Calculated properties

With PBEsol+DMFT, we obtain for a neutral sodium vacancy (site 1 of 2) in SnMnNa2Se4 in No. 81 (32-atom supercell) a largest long-lived d-shell local moment in the paramagnetic state of 4.791 μ_B and a max. d-shell μ_inst of 4.813 μ_B.
Calculations on a silicon dopant on a carbon site (5-fold site) in Hf2Al2Ti2C5 in No. 166 (1/15 substitution) with HSE06 hybrid DFT (remark: doubtful: the cells may differ in a second way, such as a distortion that only some of them made, so their differences needn't come from the stated change) yield a density of states within about 0.4 eV of the Fermi energy of 0.211 states/eV per atom.
Calculations on a neutral oxygen vacancy (site 1 of 8) in TiNb2HfO8 in No. 6 (24-atom supercell) with r2SCAN meta-GGA (remark: doubtful: the average over energy may be far from the value at the Fermi level itself, and can even change the other way) yield a density of states within about 0.4 eV of the Fermi energy of 0.342 states/eV per atom.
With r2SCAN meta-GGA, we obtain for BiGaIn6 in No. 123 a cell parameter a of 4.848 Å and a unit-cell parameter c of 8.936 Å.
With SevenNet-0 (machine-learned potential), we obtain for the (11-20) surface of BaRh2In in R-3m (6.9 Å film) a γ_surf of 0.9 J m-2.
Calculations on an indium dopant on a silver site in Cu4AgNi3 in No. 25 (1/4 substitution) with r2SCAN meta-GGA yield a cell parameter a of 2.590 Å, a lattice parameter b of 7.105 Å, a unit-cell parameter c of 5.160 Å, an average distance from the impurity site to the 12 nearest atoms of 2.636 Å and a relative variation of the volume per atom of 0.702 %.
Calculations on a (10-10) film of CoNiGe (about 11 Å thick (on the ordered crystal's own axes), with Ir for the outermost Co) with r2SCAN meta-GGA yield a net magnetization of 0.3 μB/atom.
With GFN1-xTB (tight binding), we obtain for TaW2MoSe8 in Cm a density of states within about 0.4 eV of the Fermi energy of 0.358 states/eV per atom.
With HSE06 hybrid DFT, we obtain for an oxygen dopant on a chlorine site in ReTl2Cl6 in No. 225 (1/24 substitution) (remark: not the ground state) a theoretical largest energy gap near the Fermi level of 2.187 eV, a theoretical highest occupied to lowest unoccupied eigenvalue gap of 2.187 eV, a net spin magnetic moment per cell of 9 μ_B and a maximum site-projected spin moment of 2.095 μ_B.
Calculations on HgCu2SiS4 in No. 121 with r2SCAN meta-GGA yield a ΔEf of -0.5 eV per atom.
Calculations on the (010) surface of BaPdCl4 in Pbcn (18.6 Å film) with HISS yield a theoretical energy band gap of 4.0 eV.
With DFT (PBEsol), we obtain for FeCo4Pd4Pt in Pmm2 a net magnetization of 1.2 μB/atom.
Calculations on PdBa2Se in No. 166 with DFT (PBEsol) yield a ΔEf of -1.1 eV per atom.
Calculations on a potassium dopant on a lanthanum site in Pt2Ir3La in No. 191 (1/6 substitution) with HSE06 hybrid DFT (remark: doubtful) yield a substitution energy E_sub of 5.2 eV.
With HSE06 hybrid DFT, we obtain for a strontium dopant on a barium site (next to 2 Ag and 10 Ga) in Ga3AgBa2 in No. 69 (1/8 substitution) a density of states within about 0.4 eV of the Fermi energy of 0.533 states/eV per atom.
Calculations on a film, in (10-10) orientation, of In2La6Sb (approximately 8 Å thick, indexed in the unit cell of the ordered structure) with AM05 yield a work function of 2.4 eV.
With HSE06 hybrid DFT, we obtain for a selenium dopant on a phosphorus site in Cd4RbP2As in No. 166 (doped with 12.5% selenium) a theoretical largest energy gap near the Fermi level of 0.375 eV and a theoretical highest occupied to lowest unoccupied eigenvalue gap of 0.000 eV.
Calculations on Sc2SbBi in Pbcm with r2SCAN meta-GGA yield a density of states within about 0.4 eV of the Fermi energy of 0.236 states/eV per atom.
Calculations on Ga5As4Sb in No. 82 with DFT (PBEsol) yield a minimum optical phonon frequency ω_min at the Γ point (imaginary modes negative) of 77.99 cm^-1.
Calculations on the (110) face of Ga5VTi4 in No. 123 (3.9 Å slab) with HSE06 hybrid DFT (remark: doubtful: it includes the strain energy of another functional's geometry) yield a γ_surf of 1.4 J m-2.
With DFT (PBEsol), we obtain for the (010) surface of LuNi in Pnma (4.0 Å film) a work function of 3.5 eV.
With DFT (PBEsol), we obtain for AlInO2 in I4mm a Hill shear modulus of 37.59 GPa, a Young's modulus (Voigt–Reuss–Hill average) of 101.3 GPa, an alloy formation enthalpy from the I4/mmm parent compounds InO and AlO of -38.52 meV/atom and a ν_VRH of 0.347.
With r2SCAN meta-GGA, we obtain for the (11-20) face of GaPt6Ba2As in No. 166 (6.7 Å slab) a work function of 4.3 eV.
With HSE06 hybrid DFT, we obtain for Au4SiGeO6 in No. 1 a theoretical energy band gap of 2.0 eV.